non-crystalline SiBCN with 8 atom % H (represented by Si<sub>28</sub>B<sub>24</sub>N<sub>54</sub>C<sub>8</sub>H<sub>10</sub>), reaction B-N + HBr → B-Br + H-N of one molecule with one B-N bond, at one 1.47 Å bond picked for a low product, with the attacked B bonded to 3 N, and the leaving N to 3 B at angles of 96° and 118° to the bond, with the molecule beside it, before it reacts | r2SCAN+rVV10 (remark: the glass is a bond-switching model) | QTAIM charge of the attacked B center: 2.28 e | Bader charge of the leaving nitrogen: -2.25 e | Bader charge q of the Br from the incoming molecule: -0.15 e | transferred-H Bader charge: 0.16 e